Calculated properties

Compound	System	Functional	Remark	Bader charge of Ir (ground state) [e]	Bader charge of Ir (with the core hole, counting its charge) [e]
Ir(111) (clean surface)	surface Ir atom (bonded to H and 9 Ir, and to B of the adsorbate; 0.1 Å above the adsorbate-free surface's top heavy atom; one of 3 alike) beside intact adsorbed BH3, θ = 0.98 nm⁻²	r2SCAN on r2SCAN+rVV10 geometries	at best metastable, as a reacted form is lower	-0.05	-0.20